r2SCAN+rVV10 gives BaO2Sc2 in I4/mmm, tetragonal a shear modulus of elasticity of 24 GPa and an E of 60 GPa.

r2SCAN meta-GGA gives C7Hf8 in Fm-3m, cubic a shear modulus of elasticity of 173 GPa and an E of 414 GPa.

r2SCAN meta-GGA predicts that MoO6Sb2 in P-1, triclinic has a shear modulus of elasticity of 33 GPa and an E of 81 GPa.

r2SCAN meta-GGA gives defect chalcopyrite ZnGa2Te4 in I-4 a shear modulus of elasticity of 22.1 GPa and an E of 54.6 GPa.

r2SCAN meta-GGA gives Nb3Tc in P4/mmm, tetragonal a shear modulus of elasticity of 85 GPa and an E of 225 GPa.

r2SCAN+rVV10 predicts that AlO7Sn2Tb in P2_1/c, monoclinic has a shear modulus of elasticity of 47 GPa and an E of 124 GPa.

r2SCAN meta-GGA gives Ni7Ta2 in C2/m, monoclinic a shear modulus of elasticity of 93 GPa and an E of 248 GPa.

r2SCAN+rVV10 gives BiIn3Se2 in I4/mmm, tetragonal a shear modulus of elasticity of 24 GPa and an E of 63 GPa.

r2SCAN+rVV10 gives Br4ClK5 in I4/m, tetragonal a shear modulus of elasticity of 9 GPa and an E of 24 GPa.

r2SCAN+rVV10 predicts that Al4CdP4Se in R3m, rhombohedral has a shear modulus of elasticity of 41 GPa and an E of 105 GPa.

r2SCAN meta-GGA predicts that Bi2Se6Sr3 in Cmcm, orthorhombic has a shear modulus of elasticity of 17 GPa and an E of 47 GPa.

r2SCAN meta-GGA gives BeCu2GeS4 in I-4, tetragonal a shear modulus of elasticity of 45 GPa and an E of 117 GPa.

r2SCAN meta-GGA predicts that FLa4N3 in R-3m, rhombohedral has a shear modulus of elasticity of 57 GPa and an E of 145 GPa.

r2SCAN+rVV10 predicts that AlCdGa10Hf4 in P4mm, tetragonal has a shear modulus of elasticity of 69 GPa and an E of 172 GPa.

r2SCAN meta-GGA gives Ba4O6Th in R-3c, rhombohedral a shear modulus of elasticity of 27 GPa and an E of 71 GPa.

DFT (PBEsol) predicts that Ca2Ni3Rh in R-3m, rhombohedral has a shear modulus of elasticity of 54 GPa and an E of 140 GPa.